Off-center C on the Pt site in PtAl [P2₁3] was studied in PBEsol + defect scattering theory (remark: not checked against measurements; only the initial slope, as a whole at.% may add far less), where its Δρ0/c in the dilute limit equals 159 μΩ cm per at.%.

A vacant scandium site at an intrinsic superlattice stacking fault lying in the (111) plane of Al₃Sc [Pm-3m] (with a shift of 1/3[-1-12]) was studied in PBEsol on r²SCAN geometries (remark: not checked against measurements), where its segregation energy at the site closest to the fault plane (negative = bound) equals -0.317 eV.

The etch step (*N)3Si(NH2) + HF(g) + NH3(g) → (*N)3SiF + NH3(g) + NH3(g) (HF replacing NH2, with NH3 as the proton's relay) on amorphous Si3N4 with 4.3 NH2 and 4.3 NH per nm² (at the Si that starts bonded to N at 1.72, N at 1.75, N at 1.77 and N at 1.77 Å, whose 1.72 Å bond breaks, 1.16 nm² cell) was studied in HSE06-D3(BJ)//r²SCAN+rVV10 (remark: its edge-sharing tetrahedra may be unusually reactive; one patch of a glass that a learned potential made; one site of one small amorphous model; the surface is metastable, as it has a lower form), where its theoretical electronic gap of the thin product slab (surface states included, no gas-phase products present) equals 4.51 eV, its highest occupied energy level of the slab relative to vacuum after the reaction step and removal of any gaseous product equals -5.37 eV and its vacuum-aligned lowest unoccupied level of the product slab, free of gaseous products equals -0.86 eV.

Within binary-encounter-Bethe (BEB) theory on Hartree-Fock orbitals with an ωB97M-V threshold, gaseous MoO2HCl (name: chlorohydridodioxomolybdenum) (remark: not checked against measurements; Hartree-Fock's electronic state may differ from DFT's) is found to have a σ_ion (total, electron impact, 200 eV) of 7.87 Å², a σ_ion (total, electron impact, 500 eV) of 4.82 Å² and a σ_ion (total, electron impact, 1000 eV) of 2.98 Å².

Within TASK on r²SCAN geometries, SnO₂ (P42/mnm) with a substitutional niobium concentration of 1.1×10²¹ cm⁻³ (4.17% of the tin positions) (periodic array of neutral dopants, at the undoped r2SCAN lattice, no spin-orbit coupling) (remark: not checked against measurements; dopant states pin the Fermi level, so the carrier count is an estimate) is found to have a scattering potential of the dopant for conduction electrons (product of cell volume and r.m.s. matrix element, wave vector change 0.65 Å⁻¹, 1.50 eV from the band edge) of 68 eV Å³.

the aqueous oxidation of the Si-Si bond of Si(SiH3)(SnH3)(OH)-SiH3 (a cluster model of SiGeSn) by peracetic acid (3 further explicit waters, etchant at 1 mol/L, multistep oxidation) was studied in ωB97M-V/C-PCM//B3LYP-D4 (remark: this method missed its lab check; the change with temperature is unreliable), where its log₁₀(k_TST/s⁻¹) per bond (80 °C, [etchant] = 1 M) equals -2.6.

The reaction Zr(NMe2)4 → Zr(NMe2)3* + NMe2* (Zr(NMe2)4 = tetrakis(dimethylamido)zirconium) at a full inhibitor layer of bis(dimethylamino)dimethylsilane (bound by SiMe2(NMe2)2 → SiC4H12N* + C2H6N*; 1.3 per nm²) on clean W(110) surface (1.48 nm² cell, gas at 10 Pa) was studied in transition-state theory on optB88-vdW//r²SCAN+rVV10 (remark: not checked against measurements; the inhibitors move aside, over an unknown barrier; with estimated vibrations), where its log10 of the forward rate constant from the adsorbed state (s⁻¹) at 250 °C equals -10.4.

orthorhombic antipolar ZrO₂ (space group No. 61, Pbca) containing titanium on 12.5% of its cation sites (stress-free, one quasi-random Zr28Ti4O64 cell) was studied in HSE06 on r²SCAN+rVV10 geometries (remark: not checked against measurements), where its theoretical Eg (counting any defect levels) equals 4.58 eV.

Interstitial Cl in CoAl [Pm-3m] (under 1 bar each of HCl and H2, if no compound forms) was studied in PBEsol on rescaled r²SCAN geometries (remark: not checked against measurements; run without spin, though r2SCAN would give the crystal moments; the small cell strains the interstitial, raising its energy), where its log10 of the equilibrium concentration of dissolved Cl in atoms per host atom at 100 °C equals -108.4, its log10 of the equilibrium concentration of dissolved Cl in atoms per host atom at 400 °C equals -62.2 and its log10 of the equilibrium concentration of dissolved Cl in atoms per host atom at 800 °C equals -40.7.

O on F's site in CaF2 [Fm-3m] was studied in HSE06 hybrid DFT (remark: the host's gap may be too narrow; not checked against measurements), where its (1+/0) defect level above the top of the valence band equals 2.16 eV, its (1+/0) defect level below the bottom of the conduction band equals 7.29 eV, its (0/1-) defect level above the top of the valence band equals 4.19 eV and its (0/1-) defect level below the bottom of the conduction band equals 5.26 eV.

Within DFT-LDA, wz-Al₀.₆₇Sc₀.₃₃N with a cation-site Ga concentration of 8.33% ((0001) film at 0% biaxial strain, one quasi-random Al28Sc16Ga4N48 cell, uniform polarization reversal through the layered hexagonal structure) (remark: not checked against measurements) is found to have a ΔEsw (switching barrier) of 198.8 meV per formula unit and a ΔE(reversed − initial), same dopant site occupancy of 2.3 meV per formula unit.

Within ωB97M-V//PBE0-D3(BJ), the gas-phase reaction GeH4 + H2S → GeH3(SH) + H2 (remark: not checked against measurements; the barrier from the reactants' complex may be much higher) is found to have a one-step enthalpic barrier at 298 K, measured from the isolated reactants of 228.2 kJ/mol, a GTS − ΣG(separated reactants) at 298 K and 1 bar, one step of 263 kJ/mol, a GTS − ΣG(separated reactants) at 500 K and 1 bar, one step of 286 kJ/mol and a GTS − ΣG(separated reactants) at 700 K and 1 bar, one step of 309 kJ/mol.

Within PBE0-D3(BJ)/SMD//B3LYP-D4 with no outer waters, the aqueous conversion of [WF5(OH)] (octahedral, singlet) to [WF5(OH)(H2O)] (pentagonal bipyramidal, singlet) (balanced by liquid water) (remark: not checked against measurements) is found to have a standard Gibbs free energy change at 25 °C of 27.4 kJ/mol.

Within LAK on r²SCAN geometries, an O atom (bonded to 3 In and 1 Ga; to 2 In and 1 Ga without the defect; 2.35 Å from the defect) at interstitial H (charge -1; as H on metal; nearest metals Ga at 1.6 Å, Ga at 2.1 Å, Ga at 3.1 Å, In at 3.2 Å and In at 3.2 Å) in amorphous In-Ga-Zn oxide (In:Ga:Zn = 3:1:1) (remark: such values missed their lab check; a learned potential made the glass; usually not the lowest form at this charge) is found to have a ¹⁷O quadrupolar coupling constant C_Q of -3.19 MHz.

Within harmonic transition-state theory on RPBE//rev-vdW-DF2, the reaction Ru(Me-amd)* + O* → Ru* + CH3NC(CH3)(O)NCH3* on Ru(0001) (Me-amd: N,N'-dimethylacetamidinate) (remark: the saddle is only one stage's, and another may be higher; DFT didn't follow the whole path) is found to have a base-10 logarithm of the per-site forward rate constant in s⁻¹ at 200 °C and unit coverages of -13.0, a base-10 logarithm of the per-site forward rate constant in s⁻¹ at 300 °C and unit coverages of -8.7, a base-10 logarithm of the per-site forward rate constant in s⁻¹ at 400 °C and unit coverages of -5.6 and a common logarithm of the rate constant of the back reaction in s⁻¹ per site, at 300 °C and unit coverages of 2.2.

Within scalar-relativistic PBE0, an isolated Rh⁰–Rh⁰ atom pair (lowest electronic state found, relative to the separate atoms) (remark: not checked against measurements) is found to have an interatomic potential energy U(r) at r = 1.4 Å of 25.62 eV, an interatomic potential energy U(r) at r = 1.5 Å of 14.48 eV, an interatomic potential energy U(r) at r = 1.6 Å of 7.457 eV, an interatomic potential energy U(r) at r = 1.8 Å of 0.829 eV, an interatomic potential energy U(r) at r = 2 Å of -1.115 eV and an interatomic potential energy U(r) at r = 2.2 Å of -1.697 eV.

Within LAK on r²SCAN geometries, an In atom (bonded to 5 O and 1 H; to 5 O without the defect; 1.83 Å from the defect) at interstitial H (charge -1; as H on metal; nearest metals Zn at 1.8 Å, In at 1.8 Å, Ga at 2.5 Å, Ga at 3.1 Å and In at 3.2 Å) in amorphous phase of In-Ga-Zn-O with 2:2:1 cation stoichiometry (remark: such values missed their lab check, which had only other elements; a learned potential made the glass; usually not the lowest form at this charge) is found to have a ¹¹⁵In quadrupolar coupling constant C_Q of 236 MHz.

The reaction SiHCl3(g) → SiHCl2* + Cl* (dissociative adsorption) at the two atoms of one dimer (bare Si and bare Si) on Si(001)-(2×1) with H on the surrounding sites and one C atom in the nearest non-bonded equivalent top-layer site (2.36 nm² cell) was studied in r²SCAN+rVV10, where its Si–Si distance for the bond formed in the reaction, in the product equals 2.34 Å and its d(Cl-Si) of the new bond, product equals 2.08 Å.

Within rev-vdW-DF2//r²SCAN+rVV10, the removal of one surface atom as SiF4(g) on Si(100)-(2×1), with one H on each dimer atom, after replacing 6.8 H per nm² by F (1.18 nm² cell) (remark: not checked against measurements; an upper bound) is found to have a lowest removal energy found among the sites, with any ligands supplied by the surface of 3.76 eV.

*CH₃Br → *CH₃ + *Br on Mo₃Si(110) (Si-terminated) was studied in optB88-vdW//rev-vdW-DF2 (remark: the same calculation in rev-vdW-DF2 missed its lab check), where its Ea from the adsorbed reactant equals 0.89 eV and its transition-state energy relative to the gas-phase reactant equals 0.27 eV.

The reaction Al(Me2amd)3* → Al vacancy + Al(Me2amd)3(g) (Me2amd = N,N'-dimethylacetamidinate) at a top Al atom (originally bonded to 4 F and 2 O) on amorphous AlOF (in a rebuilt form of the surface, 1.39 nm² cell) was studied in HSE06-D3(BJ)//r²SCAN+rVV10 (remark: not checked against measurements; a state may be metastable; one site of one small amorphous model), where its energy to desorb the etch product equals 3.74 eV.

a single Cu adatom on uncoated GaN(10-10) was studied in transition-state theory on rev-vdW-DF2 with r²SCAN+rVV10's prefactor (remark: the same calculation in r2SCAN+rVV10 missed its lab check on barriers), where its site-to-site jump frequency per path along the second-easiest direction at 25 °C equals 8.8e-05 s⁻¹, its site-to-site jump frequency per path along the second-easiest direction at 100 °C equals 0.25 s⁻¹, its site-to-site jump frequency per path along the second-easiest direction at 250 °C equals 2200 s⁻¹ and its site-to-site jump frequency per path along the second-easiest direction at 400 °C equals 330000 s⁻¹.

the gas-phase dissociative electron attachment e⁻ + ZrCl4(NHMe2) → ZrCl3(NHMe2)⁻ + Cl was studied in r²SCAN-D4//ωB97X-D3(BJ) (remark: not checked against measurements; a ground state's spin is unsure), where its thermodynamic threshold (T = 0 K) equals 4.05 eV.

Within r2SCAN meta-GGA, the (Ge_Si–N_O) defect complex in low quartz (SiO₂) (charge 0, C1 symmetry, atom: the defect's N, with 1 Si and 1 Ge as neighbours) is found to have an angle at the nitrogen atom between its bonds to Si and Ge of 129 deg.